Ba₂TiPbO₆ [P4/mmm, #123], at 7.5 GPa / DFT (PBEsol) / theoretical Eg^dir: 0.580 eV
NaK3S2 [Fd-3m] / MACE-MPA-0 (machine-learned potential) / min. optical phonon freq. at Γ (imag. as negative): -117.6 cm-1
IrNiGe2 [P21/m] / PET-OMat-S (machine-learned potential) (remark: without LO-TO splitting) / maximum zone-center phonon frequency (no LO-TO splitting): 262 cm-1
ordered W₀.₇₅Mo₀.₂₅O₃ [Pmm2, #25] / DFT (PBEsol) (remark: doubtful) / hole effective mass (harmonic mean over directions): 1.645 m₀
HfZr₂S₆ [P-3m1, #164] / r2SCAN meta-GGA / average electron effective mass: 0.68 m₀
ordered Cd₀.₇₅Zn₀.₂₅S [P-43m, #215], biaxially strained by +0.5% in the (001) plane / DFT (PBEsol) / strain-induced change in total energy: 0.204 meV/atom / mean in-plane stress (negative in compression): 0.284 GPa
Zr₂CN [P4/mmm, #123], uniaxial strain ∥ [001]: +1.5% / DFT-LDA / volume: 12.2 A^3/atom
ordered Sn₀.₅Ge₀.₅Bi₂Se₄, ultrathin sheet, ε_biax = +1% in plane / DFT (PBE) / theoretical Eg: 0.00 eV
ordered Cd₀.₅Hg₀.₅S [P-4m2, #115], at the lattice parameters of CdHgSe₂ / DFT (PBE) (remark: doubtful: the gap is so narrow that the bands may be crossed or inverted) / theoretical Eg^dir: 0.061 eV
BaSi2 [I4/mmm] / rSCAN / density of states within about 0.2 eV of the Fermi energy: 0.359 states/eV per atom / avg. Fermi velocity vF: 9.039 10⁵ m/s
Ce₂NAs [P3m1, #156], at the lattice parameters of Y₂NAs / DFT (PBEsol) / avg. Fermi velocity vF: 0.484 10⁵ m/s / spin polarization near EF: 91.90 % / maximum atom-resolved spin moment: 0.800 Bohr magnetons
CdTiCl₆, ultrathin sheet, ε_biax = +0.8% in plane / PET-OMat-S (machine-learned potential) / min. optical phonon freq. at Γ (imag. as negative): 34.29 cm-1
WSiC2 [P63mc] / r2SCAN+rVV10 / density of states within about 0.2 eV of the Fermi energy: 0.432 states/eV per atom
alpha-Pt₂Si, (110) biaxial strain, ε∥ = +2.4%, ε⊥ = 0 / PET-MAD-S 1.6 (machine-learned potential) (remark: doubtful; without LO-TO splitting) / maximum zone-center phonon frequency (no LO-TO splitting): 288 cm-1
ordered Ga₀.₅Al₀.₅P₀.₅Sb₀.₅ [R3m, #160], biaxially strained by -1.5% in the (10-10) plane / DFT (PBEsol) / theoretical Eg^dir: 0.323 eV
PtNiAl₃ [P3m1, #156], biaxially strained by +1% in the (0001) plane / DFT (PBE) / density of states within about 0.2 eV of the Fermi energy: 0.218 states/eV per atom / strain-induced change in total energy: 2.592 meV/atom / mean in-plane stress (negative in compression): 2.792 GPa